{"compound": "CuAu-ordered GaAlN2", "system": "-1% biaxial strain in the (001) plane", "method": "MACE-MPA-0+D3(BJ) (machine-learned potential)", "elastic strain energy [meV atom⁻¹]": 1.756, "mean in-plane normal stress in the tension-positive convention [GPa]": -2.612}
{"compound": "SnSiO4", "space_group": "F-43m", "method": "MACE-MPA-0 (machine-learned potential)", "compression modulus [GPa]": 101}
{"compound": "InAlN2", "space_group": "P3m1", "system": "+0.5% uniaxial strain along [0001]", "method": "SevenNet-l3i5 (machine-learned potential)", "elastic strain energy [meV atom⁻¹]": 0.255, "uniaxial stress (tension positive) [GPa]": 1.231}
{"compound": "orthorhombic silver(I) tellurite (Ag2TeO3)", "space_group": "Pma2", "method": "rVV10", "E_f [eV/atom]": -0.60}
{"compound": "AuInTe2", "space_group": "P3m1", "method": "MACE-MPA-0 (machine-learned potential)", "volume per atom [Å³ per atom]": 36.0}
{"compound": "rhombohedral Pb4MgSe3Te2", "space_group": "R3m", "method": "r²SCAN", "hole conductivity effective mass (directional harmonic mean) [m₀]": 0.181}
{"compound": "tetragonal Sr2TiPbO6", "space_group": "P4/mmm", "method": "PBE", "E_f [eV/atom]": -2.34}
{"compound": "lead monoselenide (PbSe)", "system": "2D sheet", "method": "PBE", "remark": "without LO-TO splitting", "ω_max(Γ) [cm^-1]": 167}